* gaseous GaH3(py), name: trihydrido(pyridine)gallium: binary-encounter-Bethe (BEB) theory on Hartree-Fock orbitals with an ωB97M-V threshold (remark: not checked against measurements) total EI cross section (70 eV) 15.5 Å², total EI cross section (100 eV) 15.2 Å², total EI cross section (200 eV) 12.2 Å², total EI cross section (500 eV) 7.40 Å², total EI cross section (1000 eV) 4.59 Å²